Compound; Symmetry; Case; Method; Conduction-band effective mass [m0]
tetragonal ZrGeO4; P-4m2; at a pressure of 12 GPa; PBEsol; 0.27